DFT results

SrRbCl₃ (space group P4/mbm) | HSE | cell volume per atom: 34.5 A^3/atom